When Ga6As3P2Sb (Cm, #8) (+3% [001] uniaxial strain) is calculated with LC-ωPBE, the computed direct gap E_g,dir is 5.075 eV and the median energy of optical excitations is 8.484 eV. We ran HSE on CdBaPCl (R3m, #160) (same cell size and shape as BaSrPCl) and found that its computed direct gap E_g,dir is 1.736 eV. When Fe3N2 (I4/mmm, #139) (ferromagnetic (110) planes stacked antiferromagnetically) is calculated with HSE, the computed band gap is 0.0 eV. When SiHBr3 (P63) is calculated with MACE-MPA-0+D3(BJ) (machine-learned potential) (remark: without LO-TO splitting), the top zone-centre optical mode is 2320 cm⁻¹. When Mg2InSbO6 (R3) is calculated with SevenNet-0+D3(BJ) (machine-learned potential) (remark: without LO-TO splitting), the top zone-centre optical mode is 681 cm⁻¹. We ran rev-vdW-DF2 on PdPt5S12 (C2/m, #12) (+0.8% [100] uniaxial strain) and found that its effective mass of electrons is 0.29 m_e. When Mn2Cr (Fd-3m, #227) (same cell size and shape as WMn2) is calculated with MS2 (remark: doubtful), the net magnetic moment μ is 0.2 Bohr magnetons per atom. When Al4Nb2Gd (I4/mmm, #139) is calculated with PET-OMat-S (machine-learned potential) (remark: without LO-TO splitting), the top zone-centre optical mode is 349 cm⁻¹.